Computed values

DFT (r2SCAN) run on Nb₆Cr₂Sn in Imm2, under biaxial strain of +3% in the (001) plane finished: cell length a = 3.343 Å, b = 9.877 Å, lattice constant c = 9.497 Å, crystallographic density Dx = 8.262 g cm⁻³, average nearest-neighbor distance ⟨dNN⟩ = 2.724 Å, minimum first-shell distance around Nb = 2.629 Å